DFT results

With SevenNet-0 (machine-learned potential), we obtain for Al$_{12}$AsP$_9$Sb$_2$ [Cm] an energy of formation of -0.53 eV per atom.
Calculations on Sn substituting for Mo (site 1 of 2) in MoN [P63/mmc] (1 in 16) with GGA-PBE (remark: doubtful: it includes the strain energy of another functional's geometry) yield a substitution energy of 4.11 eV.
Calculations on MoCoSi [F-43m] with GGA-PBE yield a net moment of 0.25 μB per atom.
With r²SCAN, we obtain for the (010) surface of Ba2LaTaO6 [C2/m] (6.0 Å film) an ionization potential of 4.70 eV.